Calculations on one H2 molecule in amorphous GeSe2 (at one cell's lowest site, centred 3.15 Å from the nearest atom of the undisturbed glass, closest contact H to Se 3.05 Å, at rest) with r2SCAN+rVV10 (remark: a learned potential made the glass) yield a harmonic wavenumber ν̃ of the highest-frequency guest mode in a rigid glass matrix of 4320 cm⁻¹, a 2nd highest guest harmonic frequency in the frozen-host approximation of 280 cm⁻¹, a 3rd highest guest harmonic frequency in the frozen-host approximation of 250 cm⁻¹, a 4th highest harmonic vibrational wavenumber of the guest in the rigid glass of 190 cm⁻¹ and a 5th highest harmonic vibrational wavenumber of the guest in the rigid glass of 120 cm⁻¹.
With r2SCAN+rVV10, we obtain for one Ar atom in TiSi2O6 glass (static geometry at the minimum-energy site of one simulation cell, centre 3.07 Å from the closest atom of the guest-free glass, closest contact Ar···O = 3.14 Å) (remark: a learned potential made the glass) a harmonic wavenumber ν̃ of the highest-frequency guest mode in a rigid glass matrix of 90 cm⁻¹, a 2nd highest guest harmonic frequency in the frozen-host approximation of 60 cm⁻¹ and a 3rd highest guest harmonic frequency in the frozen-host approximation of 50 cm⁻¹.
With r2SCAN+rVV10, we obtain for one H2O molecule in amorphous MgAl2O4 (at one cell's lowest site, centred 2.18 Å from the nearest atom of the undisturbed glass, closest contact H to O 1.65 Å, at rest) (remark: a learned potential made the glass; bonds of the glass change; for the intact gas, which may also react with the glass) a 7th highest harmonic vibrational wavenumber of the guest in the rigid glass of 310 cm⁻¹, a 8th highest harmonic vibrational wavenumber of the guest in the rigid glass of 260 cm⁻¹ and a 9th highest harmonic vibrational wavenumber of the guest in the rigid glass of 240 cm⁻¹.
Calculations on one Kr atom in Nb2O5 glass (static geometry at the minimum-energy site of one simulation cell, centre 2.88 Å from the closest atom of the guest-free glass, closest contact Kr···O = 2.97 Å) with r2SCAN+rVV10 (remark: a learned potential made the glass) yield a harmonic wavenumber ν̃ of the highest-frequency guest mode in a rigid glass matrix of 100 cm⁻¹, a 2nd highest guest harmonic frequency in the frozen-host approximation of 80 cm⁻¹ and a 3rd highest guest harmonic frequency in the frozen-host approximation of 40 cm⁻¹.